Calculated properties

SiGe (space group Pmma)
functional: HSE06@PBE
computed band gap: 0.91 eV
measured: Si0.5Ge0.5 (alloy, amorphous): optical gap 1.45 eV (film, hydrogenated a-Si,Ge:H, about 50 at.% Ge, glow discharge, Tauc plot)

InBSb2 (space group P-4m2), Zn substitutional on In (Zn(In)), Zn doping level: 25%
functional: r2SCAN+D3(BJ)
density of states within about 0.4 eV of the Fermi energy: 0.190 states/eV per atom

RuNiGe2 (space group P21), (001) surface, 4.7 Å film
functional: DFT (PBEsol)
work function: 4.79 eV

SnSi5C6 (space group P3m1)
functional: DFT (PBE)
a-axis lattice constant: 3.177 Å
lattice parameter c: 15.66 Å

alpha-ThSi2-type LaSi2, neutral Si self-interstitial (Si(i)), supercell of 30 atoms, under lanthanum-rich conditions
functional: r2SCAN+SOC
remark: doubtful: it includes the strain energy of another functional's geometry
formation enthalpy: 4.28 eV

ReSTe (space group R3m), sheet, 3-layer slab
functional: PBE+D3(BJ)
remark: doubtful
work function: 4.57 eV

YScSi2O7 (space group C2), neutral O self-interstitial (O(i)), calculated in a cell of 33 atoms
functional: r2SCAN meta-GGA
computed largest eigenvalue gap in the neighborhood of the Fermi level: 3.972 eV
computed occupied-unoccupied gap: 3.972 eV

Y3Sc2InN6 (space group Cm)
functional: PW91
remark: doubtful: it includes the strain energy of another functional's geometry
mixing energy relative to Sc5InN6 and Y5InN6 in the C2/m structure: 41.27 meV atom⁻¹

HfTiN2 (space group P4/mmm), Bi substitutional on Hf (Bi(Hf)), 1 of 8 replaced
functional: DFT (PBEsol)
a-axis lattice constant: 3.128 Å
lattice parameter c: 4.401 Å
average of the 6 shortest interatomic distances from the doping site: 2.290 Å
relative change in mean atomic volume: 3.034 %

Cd5SSe4 (space group Imm2), neutral Li interstitial (Li(i)), 30 atoms per supercell, pure elements as reference
functional: r2SCAN+D3(BJ)-ATM
remark: doubtful: it includes the strain energy of another functional's geometry
formation enthalpy: -0.40 eV

ZrS3 (space group P2_1/m), Br substitutional on S (Br(S)) (site 3 of 3), (001)-oriented, in-plane biaxial strain of +2%, 1 of 24 sites doped
functional: DFT-LDA
computed occupied-unoccupied gap: 0.000 eV

Ta2O5 (space group Pmmn), (010) surface, 19.5 Å film
functional: DFT (PBEsol)
ionization energy: 5.64 eV